DFT results

Q: What does PBEsol on HSE06 geometries give for Ca on Ga's site next to Fe on Ga's site in wurtzite GaN (P63mc) (charge +1, spin 5/2, about Cs symmetry, nucleus: Ga with 4 N at 1.94 to 1.97 Å, 3.17 Å from the atom with the most spin, mean of 2 alike) (remark: the ground state is unsure; not a gapped ground state in this method)?
A: The ⁶⁹Ga quadrupole coupling constant is 8.25 MHz and the spin density integrated over the atom's Voronoi cell is 0.011 electrons.